Computed values

formula	space group	case	method	result	experimental value
antiperovskite InLa3O	#221	uniaxially strained by +0.75% along [110]	LDA	DOS within ~0.2 eV of E_F 0.658 states/eV per atom	-
HfP2Sc	#123	-	rev-vdW-DF2	DOS within ~0.2 eV of E_F 0.334 states/eV per atom; average band velocity magnitude at E_F 7.329 10⁵ m/s	-
BAlNAs	R3m	-	PBEsol	DOS within ~0.2 eV of E_F 0.177 states/eV per atom	-
BTi	#63	-	LDA	DOS within ~0.2 eV of E_F 0.552 states/eV per atom; average band velocity magnitude at E_F 3.586 10⁵ m/s	-
C3Hf2Mo	#164	-	WC	DOS within ~0.2 eV of E_F 0.240 states/eV per atom	-
Au	-	+3% [110] uniaxial strain, lateral dimensions fixed	AM05	DOS within ~0.2 eV of E_F 0.288 states/eV per atom; average band velocity magnitude at E_F 13.30 10⁵ m/s; orientationally averaged unscreened plasma frequency 8.837 eV; orientation-averaged ρλ product 8.505 10⁻¹⁶ Ω m²; longitudinal stress in uniaxial tension (+) or compression (−) 5.700 GPa	unstrained Au (Fm-3m): plasma energy = 9.1 eV (Drude plasma energy)
Mo3RhTi4	#47	-	r²SCAN	DOS within ~0.2 eV of E_F 1.153 states/eV per atom	-
Sr2TiNbO6	I4/m	+3% uniaxial strain along [110]	AM05	DOS within ~0.2 eV of E_F 0.214 states/eV per atom	-
Ti2BN	Cmcm	-	BLYP	DOS within ~0.2 eV of E_F 0.376 states/eV per atom	-
SnTa3	#63	-	r²SCAN+SOC	DOS within ~0.2 eV of E_F 0.747 states/eV per atom	-
Ga2Se2Te	#166	+0.5% (0001) biaxial strain	HSE06	DOS within ~0.2 eV of E_F 0.205 states/eV per atom	-
Al2Co3V	#123	cell parameters taken from ZrCo3Al2	r²SCAN+rVV10	DOS within ~0.2 eV of E_F 0.567 states/eV per atom; spin polarization around the Fermi energy 61.61 %; maximum local spin moment 1.239 μB	-
CMoN4Nb4	#156	-	TASK	DOS within ~0.2 eV of E_F 0.214 states/eV per atom	-
CrB-type SiY	#63	-	r²SCAN+rVV10+SOC	DOS within ~0.2 eV of E_F 0.475 states/eV per atom; average band velocity magnitude at E_F 4.670 10⁵ m/s	-
AuMoTi2	#123	-	HSE06	DOS within ~0.2 eV of E_F 0.618 states/eV per atom; average band velocity magnitude at E_F 4.007 10⁵ m/s; c11 280.2 GPa; c12 132.1 GPa; c13 119.0 GPa; c33 241.5 GPa	-
Ga3La2Sr	#123	-	OFR2	DOS within ~0.2 eV of E_F 0.610 states/eV per atom	-